Computed values

## intermetallic Y8Ru in P-62m, no. 189, neutral boron interstitial (B_i), 27-atom cell
PBEsol results
density of states within about 0.4 eV of the Fermi level: 1.187 states/eV per atom

## intermetallic PtPd in P-6m2, no. 187, neutral antisite palladium on the platinum sublattice (PdPt), 36-atom cell
r2SCAN results
density of states within about 0.4 eV of the Fermi level: 1.658 states/eV per atom

## B1 titanium carbide, lutetium on the titanium site (LuTi), 1 in 16
HSE06 results
density of states within about 0.4 eV of the Fermi level: 0.114 states/eV per atom

## Hf2GeAs3 in P-4m2, no. 115, neutral antisite germanium on the arsenic sublattice (GeAs) (8-fold site), 24-atom cell
optB86b-vdW results
density of states within about 0.4 eV of the Fermi level: 0.309 states/eV per atom